Simulation summary

α-rubidium azide [I4/mcm, tetragonal] by r2SCAN+rVV10 -> magnetic moment 0.00 Bohr magnetons per atom
BaZrN2 [P4/nmm, tetragonal] by r2SCAN -> average volume per atom 18.3 Å³ per atom